DFT results

formula, space group, theory, weight gain in the first step of magnesium uptake [%]
cubic Sr3MgO, Pm-3m, r²SCAN+rVV10, 24.1
monoclinic Hf2NiGa3, Cm, r²SCAN, 1.3
tetragonal Hf2TiN3, I4/mmm, r²SCAN, 0.9
tetragonal Ga4GeSb2Se, I-42m, r²SCAN+rVV10, 3.6
rhombohedral InGa4As4P, R3m, r²SCAN+rVV10, 5.0
rhombohedral Zr2B, R-3m, r²SCAN, 18.9
Y2Ge, Cmcm, r²SCAN, 3.2
hexagonal Y4TeSe3, P63/mmc, r²SCAN, 5.0